DFT results

Al<sub>2</sub>CoNi(100) slab (P4/mmm), 2 Al termination above CoNi | r2SCAN | work function Φ: 3.86 eV
O<sub>8</sub>SnSr<sub>6</sub> (Fm-3m), dysprosium substitutional on strontium, under the most favorable growth conditions for the defect | r2SCAN with HSE06 band edges (remark: further charges may be stable) | formation energy (E<sub>F</sub> = E<sub>g</sub>/2): -0.44 eV
GeO2, N migration by the vacancy mechanism, rutile, on O's site, paired with a vacancy of O, charge +1 | r2SCAN (remark: this method missed its lab check) | ΔE<sub>m</sub> for three-dimensional migration: 2.54 eV
AlGaO<sub>3</sub> (Pna2<sub>1</sub>), gallium vacancy defect, 4a site (0.18, 0.84, 0.19), most favorable growth conditions for the defect | r2SCAN with HSE06 band edges | formation energy (E<sub>F</sub> = E<sub>g</sub>/2): 2.61 eV
SrTeO3·H2O (P21/c), (100) surface, ending in H over O, from the bulk band edges | HSE06 | valence band maximum below the vacuum level: 7.09 eV
CuGaSSe (I-42d), random alloy | r2SCAN | enthalpy of mixing: 8.0 meV/atom | symmetric Margules parameter W: 0.064 eV per shared site | density: 5.04 g/cm^3 | V/V<sub>Vegard</sub> − 1: -0.1 %
Cu6Hg3As4S12 (R3), Se on As's site, site 9b at 0.17 0.12 0.99, in the growth that favours it most | r2SCAN with HSE06 band edges (remark: further charges may be stable) | formation energy E<sub>f</sub> of the defect with charge +1 for a Fermi level at the top of the valence band: 1.25 eV | formation energy E<sub>f</sub> of the defect with charge 0 for a Fermi level at the top of the valence band: 1.73 eV | formation energy E<sub>f</sub> of the defect with charge -1 for a Fermi level at the top of the valence band: 2.42 eV | formation energy E<sub>f</sub> of the defect with charge -2 for a Fermi level at the top of the valence band: 3.52 eV | formation energy E<sub>f</sub> of the defect with charge -3 for a Fermi level at the top of the valence band: 4.60 eV
GaN, complex formed by a lithium substitutional on gallium and a zinc substitutional on gallium | r2SCAN | (2-/-) thermodynamic transition level above the valence band edge: 0.61 eV | (3-/2-) thermodynamic transition level above the valence band edge: 1.55 eV
C<sub>2</sub>CsO<sub>2</sub>(111) slab (C2/m), O termination above C, from the bulk band edges | HSE06 | valence band maximum below the vacuum level: 5.32 eV
YMgNi4 (F-43m), (311) surface, ending in half a plane of Ni over Y | r2SCAN | work function Φ: 3.57 eV
ordered Ga<sub>0.875</sub>Al<sub>0.125</sub>Sb (F-43m), antimony interstitial | HSE06 | (0/+) thermodynamic transition level above the valence band edge: 0.24 eV | (0/+) thermodynamic transition level below the conduction band edge: 0.69 eV | (-/0) thermodynamic transition level above the valence band edge: 0.76 eV | (-/0) thermodynamic transition level below the conduction band edge: 0.17 eV
B0.938Mo0.062P (F-43m), random alloy | r2SCAN | E<sub>f</sub>: -0.35 eV atom⁻¹
O<sub>2</sub>Sn (P4<sub>2</sub>/mnm), silicon interstitial migration, rutile, charge state +4 | HSE06 (remark: In r2SCAN a form with the displaced host atom further from the guest, or the host further rearranged, lies up to 0.2 eV below the lowest compact form) | E<sub>mig</sub> along [0 0 1]: 0.26 eV
Y6Si2TeSe3 (C2/m), (001) surface, ending in Y over Se | r2SCAN+rVV10 | work function Φ: 3.15 eV
L-FMg<sub>2</sub>N, magnesium interstitial, under the most favorable growth conditions for the defect | r2SCAN with HSE06 band edges (remark: further charges may be stable) | formation energy E<sub>f</sub> of the defect with charge +2 for a Fermi level at the top of the valence band: -0.21 eV | formation energy E<sub>f</sub> of the defect with charge +1 for a Fermi level at the top of the valence band: 3.20 eV | formation energy E<sub>f</sub> of the defect with charge 0 for a Fermi level at the top of the valence band: 6.43 eV
BNbNi(110) slab (Cmcm), Nb termination above Ni | r2SCAN | surface energy: 3.58 J m-2